Calculated properties

harmonic transition-state theory on rev-vdW-DF2 run on the reaction Ir(CH2CHCH2)(CO)3* + O* → Ir(CO)3* + CH2CH(CH2)O* on Ir(211) precovered with 7.7 O per nm², 1.82 nm² cell (remark: this method missed its lab check on clean surfaces' barriers; an adsorbed state may be short-lived; it may split as it lands; an earlier saddle may be higher; may be too fast, as any rise to the separated fragments isn't counted) finished: log10(k_f/s⁻¹) at 200 °C, per site at unit coverages = 0.8, log10(k_f/s⁻¹) at 300 °C, per site at unit coverages = 3.1, log10(k_f/s⁻¹) at 400 °C, per site at unit coverages = 4.6
HSE06 run on tetragonal SrTiO3 in I4/mcm, Co on Ti's site, charge -2, spin 3/2, about Ci symmetry, nucleus: Ti with 6 O at 1.82 to 2.05 Å, 3.85 Å from the atom with the most spin, mean of 2 alike (remark: hardly checked against measurements for such a metal; some of the distortion may be the host's own) finished: isotropic HFCC of titanium-47 = -1.07 MHz, dipolar hyperfine constant T for ⁴⁷Ti (A∥ = a_iso + 2T) = -0.21 MHz
LAK ΔSCF on r2SCAN geometries run on amorphous indium gallium zinc oxide with an atomic ratio of In:Ga:Zn = 5:1:3, hydroxyl's O at interstitial H (charge +1) (remark: a learned potential made the glass; without the cell's charged background, about 0.2 eV higher per unit of positive charge; some sites aren't minima in HSE06; some sites include a lasting rearrangement of the glass) finished: mean shift in O 1s core-electron binding energy (ΔCEBE) across 25 sites, measured from the oxygen average in the defect-free film = 1.55 eV, O 1s core-level binding energy shift relative to the O average in the defect-free film (minimum over 25 sites) = 0.81 eV, O 1s core-level shift (CLS) from the mean O 1s BE of the defect-free film, maximum across 25 sites = 2.19 eV, mean O 1s binding-energy shift of the 8 sites coordinated by 2 In and 1 Zn, referenced to the mean for O in the defect-free film = 1.53 eV, mean O 1s core-level binding-energy shift over the 7 sites bonded to 3 In (relative to the O mean in the defect-free film) = 1.47 eV
r2SCAN on HSE06 geometries run on monoclinic ZrO2 in P2_1/c, N_{O}–Ge_{Zr} complex, charge 0, spin 1/2, on the O site with 3 Zr at a mean 2.09 Å, about C1 symmetry, nucleus: Zr with 6 O at 2.05 to 2.31 Å and 1 N at 2.25 Å, 2.25 Å from the atom with the most spin (remark: this charge is never the stable one) finished: quadrupolar coupling constant of ⁹¹Zr = -27.8 MHz, spin-up minus spin-down electron count in the atom's Voronoi cell = -0.011 electrons
PBEsol run on Ta in Im-3m, In on Ta's site at the 1/2⟨111⟩ 71° mixed dislocation, Burgers vector 1/2⟨111⟩, line along ⟨111⟩, glide plane (110), one defect per 8.5 Å of line finished: In nearest-neighbour distance in bulk = 2.89 angstrom, Löwdin atomic charge on In (bulk) = -0.74 e
DD-PBE0 on HSE06 geometries run on 4H-SiC in P6_3mc, Ir_{i} defect, 4H polytype, charge +2, spin 1/2, about Cs symmetry, nucleus: Ir with 6 C at 2.17 to 2.36 Å and 5 Si at 2.18 to 2.63 Å, part of the defect and with the most spin (remark: transition-metal guests' couplings missed their lab check; this charge is never the stable one; sensitive to the k-mesh; much of the isotropic part may be the PAW potential's error; the PAW potential made test molecules' isotropic parts too large; the orbital term is left out, and may be large; the isotropic part lacks core polarization) finished: isotropic ¹⁹³Ir hyperfine coupling a = -37.4 MHz
rev-vdW-DF2 run on S in place of one Ta atom 3.7 Å below the N-terminated ε-TaN(10-11) surface (remark: metastable, as a structure with a displaced host atom lies over 1 eV lower) finished: height h of S above the top atoms of the bare surface = -3.58 angstrom, deviation of the sulfur atom from the regular lattice position = 0.74 angstrom, shortest S–N distance = 1.76 angstrom, shortest S–Ta distance = 2.48 angstrom, net charge on sulfur (Bader partitioning) = 0.50 e, largest shift in a host atom's position = 0.17 angstrom
PBEsol run on polar orthorhombic (Pca21) ZrO2 with Mg on 6.25% of the cation sites and Nb on 12.5% of the cation sites, stress-free, one quasi-random Zr26Nb4Mg2O64 cell, lowest unconstrained path found for polarization reversal in 32 formula units (remark: not checked against measurements) finished: ΔE_sw (switching barrier) = 28.0 meV per formula unit